Task: estimate the r²SCAN result for TaNbPd2 (No. 47).
Answer: bulk resistivity times mean free path along the axis where the product is largest 7.88 ×10⁻¹⁶ Ω m²